Calculated properties

crystal & case & theory & remark & result \\
\hline
5-atom iron nucleus on clean WC(0001) (W-terminated) & lowest heaped or upright form & r²SCAN+rVV10 & - & shortest Fe-Fe distance within the cluster 2.25 Å; shortest distance to a surface W atom 2.42 Å; net Bader charge on the cluster -0.24 e; net Hirshfeld spin moment on the cluster 15.0 μB; adhesion energy against the free cluster frozen in this shape (positive if bound) 12.06 eV \\
Fe_5 supported on CH3-passivated Si(111), every top-layer Si atom capped by a single CH3 & lowest heaped or upright form & r²SCAN+rVV10 & may include a change of the surface itself; an atom lies within the surface; the lowest form lies wholly beneath the top layer & shortest Fe-Fe distance within the cluster 2.22 Å; shortest distance to a surface H atom 1.87 Å; net Bader charge on the cluster 0.02 e; net Hirshfeld spin moment on the cluster 12.0 μB; adhesion energy against the free cluster frozen in this shape (positive if bound) 4.47 eV \\
Fe3 adsorbed on single-layer 1T-PtSe2 & lowest heaped or upright form & r²SCAN+rVV10 & - & shortest Fe-Fe distance within the cluster 2.29 Å; shortest distance to a surface Se atom 2.39 Å; net Bader charge on the cluster 1.41 e; net Hirshfeld spin moment on the cluster 9.5 μB; adhesion energy against the free cluster frozen in this shape (positive if bound) 3.31 eV \\
Fe4/Ir(111) & lowest flat-lying form & r²SCAN+rVV10 & - & shortest Fe-Fe distance within the cluster 2.58 Å; shortest distance to a surface Ir atom 2.44 Å; net Bader charge on the cluster 1.90 e; net Hirshfeld spin moment on the cluster 6.7 μB; adhesion energy against the free cluster frozen in this shape (positive if bound) 12.82 eV \\